First-principles data

Formula	Space group	Method	D(EF) [per eV per atom]
intermetallic Rh₂PtSn₄	C2/m, monoclinic	r²SCAN	0.33
intermetallic Pd₅CuZn₂	Pbam, orthorhombic	r²SCAN	0.40
Th₅GeSe₄	Immm, orthorhombic	r²SCAN+rVV10	0.64
UFe₃B₂ (uranium iron boride)	P6/mmm, hexagonal	r²SCAN	0.63
Mo₆GeSi	Pm3̄, cubic	r²SCAN	0.45
Ti₈Si₂Sb	C2/m, monoclinic	r²SCAN	0.62
Ce₂Ni₃OsSi₄ (cerium nickel osmium silicide)	P4̄m2, tetragonal	r²SCAN	0.49
ZrTiSb	Pnma	r²SCAN	0.50
Ca2MnPt4Si3	P-4m2	r²SCAN	0.40
Ba2Pd4AuIn3	P-4m2	r²SCAN	0.47
Na2Mn2VTe6	C2/m	r²SCAN+rVV10	0.41
intermetallic Ca₂PdPtZn	Imm2, orthorhombic	r²SCAN	0.40
K₂AgGeBr₆	P2₁/c, monoclinic	r²SCAN+rVV10	0.18
Y₂Cu₂B₂CN	P4mm, tetragonal	r²SCAN	0.22
CaYGaGe (calcium yttrium gallium germanide)	Amm2, orthorhombic	r²SCAN	0.51
CsK₂VBr₈ (cesium potassium vanadium bromide)	P2/m, monoclinic	r²SCAN+rVV10	0.15
TiO (titanium oxide)	P6̄m2, hexagonal	r²SCAN+U	0.015
Zr₂TaC₃ (zirconium tantalum carbide)	Pnma, orthorhombic	r²SCAN	0.23
intermetallic Y₂Zn₃	Immm, orthorhombic	r²SCAN	0.78
La₂NiRh₃As₄ (lanthanum nickel rhodium arsenide)	P4̄m2, tetragonal	r²SCAN	0.61
intermetallic YMg₅Cu₂	Immm, orthorhombic	r²SCAN	0.51
Mg2Co5SnB2	P4/mbm	r²SCAN	0.28
intermetallic Ag₄Au₃Zn	C2/m, monoclinic	r²SCAN	0.26
intermetallic Sc₃CuZn₂	P4/mmm, tetragonal	r²SCAN	0.67